We ran r2SCAN meta-GGA on La2C2F (C2/c, monoclinic) and found that its real part of the relative permittivity at 633 nm is 3.7 and its ε_2 at 633 nm is 8.8.
When C16H20Cl2NiO10 (P-1) is calculated with r2SCAN+rVV10, the ⟨V_Bader⟩(Ni) is 8.8 Å³, the ⟨V_Bader⟩(H) is 4.5 Å³, the ⟨V_Bader⟩(C) is 9.4 Å³, the ⟨V_Bader⟩(O) is 15.0 Å³ and the ⟨V_Bader⟩(Cl) is 31.3 Å³.